Calculated properties

pristine Co(0001), surface Co atom (bonded to 9 Co, and to O and C of the adsorbate; level with the adsorbate-free surface's top heavy atom; one of 2 alike) beside the adsorbed product of the step Mo(CO)6 → Mo(CO)5* + CO*, surface concentration Γ = 1.19 nm⁻² | r2SCAN ΔSCF on r2SCAN+rVV10 geometries (remark: its lab check passed, but had no case like this; the product may have lower forms; about the mean of a spin-split line) | core-level Co 2p3/2 binding-energy shift (relative to the substrate's own line): -0.04 eV | initial-state part of the Co 2p3/2 shift (relative to the substrate's own line): -0.11 eV | final-state (screening) part of the Co 2p3/2 shift (relative to the substrate's own line): 0.07 eV